Computed values

low-density a-InGaZnO₄ model with ρ = 4.75 g·cm⁻³, Ga atom (bonded to 4 O; 2.82 Å from the defect) at an O vacancy (charge +2; the missing O was bonded to 2 In and 1 Ga; nearest metals Ga at 2.0 Å, In at 2.4 Å, Zn at 2.8 Å, Ga at 2.8 Å and In at 2.8 Å) by HSE06 on r2SCAN geometries (remark: such values missed their lab check; a learned potential made the glass; includes a lasting rearrangement of the glass) -> C_Q(⁷¹Ga) 8.7 MHz
quartz (silicon dioxide) [P3₂21, #154], S-on-O substitution paired with a Si vacancy, charge 0 by DFT-r2SCAN -> Bader charge of one Si atom 3.1 Å from the defect center 3.23 e, Bader charge of one Si atom 3.3 Å from the defect center 3.22 e, Bader charge of one O atom 3.3 Å from the defect center -1.62 e, Bader charge of one Si atom 3.4 Å from the defect center 3.22 e, average partial charge from Bader analysis of 2 oxygen atoms 3.5 Å away from the defect center -1.61 e, Bader charge of one O atom 3.6 Å from the defect center -1.62 e
Ruddlesden-Popper form of Ba₃Ti₂O₇, (001) film at -2% biaxial strain, space group I4/mmm by r2SCAN+rVV10 (remark: not checked against measurements) -> effective co-ordination number of titanium 6, maximum Ti displacement from the ideal position 0.01 Å, maximum O displacement from the ideal position 0.11 Å
an O vacancy near the interface of amorphous SiO2 on monolayer MoS2, 2.7 Å into the amorphous SiO2 from interface 1, at a site bonded to 2 Si by HSE06+D3(BJ) (remark: one site in one model; not converged with the cell's size; this method missed its lab check) -> +2/0 transition energy above the valence-band top of single-layer MoS₂ 0.08 eV, transition level below conduction band of monolayer MoS2 (+2/0) 2.04 eV, defect level (+2/0) above EV of a-SiO₂ 2.79 eV, conduction band minimum of amorphous SiO₂ minus the (+2/0) charge transition level 4.68 eV
CuAl2 [I4/mcm], free-standing 0.95 nm diameter [110] nanowire, 42 atoms per repeat, as Al28Cu14, 300 K, current along the wire, by projection on atomic spheres by DFT-r2SCAN -> relative contribution of under-coordinated atoms to the ballistic conductance 71.0 %
Σ9 (552)/(-1-12)[1-10] asymmetric tilt grain boundary in CsCl-type RhAl by DFT-r2SCAN (remark: not checked against measurements) -> work of separation 2.92 J/m2
rutile NiF2 [P42/mnm] by rev-vdW-DF2 (remark: not checked against measurements; open d shells are described poorly without a U) -> harmonic formation enthalpy at 298 K relative to solid Ni and gaseous F₂ at 1 bar -1.762 eV/atom
isolated neutral Ne–Fe atom pair, lowest electronic state found, relative to the separate atoms by scalar-relativistic ωB97M-V (remark: not checked against measurements) -> potential energy of interaction with the atoms 1 Å apart 44.36 eV, potential energy of interaction with the atoms 1.1 Å apart 28.13 eV, potential energy of interaction with the atoms 1.2 Å apart 17.80 eV, potential energy of interaction with the atoms 1.3 Å apart 11.35 eV, potential energy of interaction with the atoms 1.4 Å apart 7.155 eV, potential energy of interaction with the atoms 1.5 Å apart 4.585 eV
Al(CH₃)₂Cl/Al₃Sc(111) with mixed Al/Sc termination by rev-vdW-DF2 (remark: this method missed its lab check; some starts fell apart, so it may be short-lived) -> ΔE_ads (negative for stable adsorption) -1.43 eV, ΔE_form (ref. Al(s), CH₄(g), HCl(g), H₂(g)) -1.29 eV
isolated neutral Ar–Kr atom pair, lowest electronic state found, head-on collision, by centre-of-mass energy by scalar-relativistic MP2 (remark: the same calculation in r2SCAN missed its lab check on noble gases' repulsion below 80 eV) -> distance of closest approach r0 at E = 1 eV 2.539 Å, distance of closest approach r0 at E = 3 eV 2.224 Å, distance of closest approach r0 at E = 10 eV 1.847 Å, distance of closest approach r0 at E = 30 eV 1.469 Å, distance of closest approach r0 at E = 100 eV 1.084 Å, distance of closest approach r0 at E = 300 eV 0.796 Å
ZnSe [F-43m], Al on Zn's site at the intrinsic stacking fault on (111), charge +1 by PBEsol on r2SCAN geometries (remark: not checked against measurements) -> dopant segregation energy at the site closest to the fault plane, taken from the side of the polar fault with the lower dopant energy, negative values meaning segregation is favored -0.005 eV, dopant segregation energy at the most favorable site near the fault, taken from the side of the polar fault with the lower dopant energy, negative values meaning segregation is favored -0.010 eV
OH-terminated amorphous HfO₂ (6.7 OH nm⁻²), reaction O-H* + ZrCl4 → O-ZrCl3* + HCl, 1.19 nm² cell by r2SCAN+rVV10 (remark: not checked against measurements; includes a surface proton's move; one patch of a glass that a learned potential made) -> reaction energy before product desorption, relative to the separated reactants -1.82 eV, overall reaction energy, separated reactants to separated products -1.50 eV, E_des of the gaseous product 0.32 eV
decomposition of adsorbed Al(CH₃CH(CH₂)CH₃)2Cl to adsorbed Al(CH₃CH(CH₂)CH₃)2 and adsorbed Cl on IrAl(110) terminated by both Al and Ir by optB88-vdW//rev-vdW-DF2 (remark: this method puts whole depositions too far uphill; an adsorbate has partly split) -> reaction energy for separately adsorbed reactants and products 0.10 eV
interstitial H near the Si₀.₅Ge₀.₅/Si(001) interface, with the Si₀.₅Ge₀.₅ pseudomorphic, 1.4 Å into the Si0.5Ge0.5 from interface 1, bonded to 1 Ge + 1 Si at charge +1, bonded to 1 Si at charge -1, Fermi level at the VBM of Si0.5Ge0.5, against H2 molecules by DFT-r2SCAN (remark: one site in one model; not checked against measurements) -> E_f (q = 0) 1.72 eV, E_f (q = -1) 1.56 eV
the gas-phase dissociative ionization e⁻ + CoBr → Co⁺ + Br + 2 e⁻ by B2GP-PLYP-D3(BJ)//ωB97X-D3(BJ) (remark: not checked against measurements; the double hybrid and the other functionals disagree; includes a large, rough spin-orbit shift; spin-contaminated; an electronic state is unsure) -> 0 K thermochemical limit for the reaction 10.10 eV
adsorbed N atoms on the Ni-terminated δ-Ni₂Si(100) facet (b < a < c setting), 1.05 nm² cell by optB88-vdW//rev-vdW-DF2 (remark: not checked against measurements; the surface itself rearranges; at best metastable in rev-vdW-DF2; may be far too high, as forms that rebuild the surface were set aside) -> ΔEf per adsorbate at 11.5 nm^-2 vs. N₂(g), mean 0.68 eV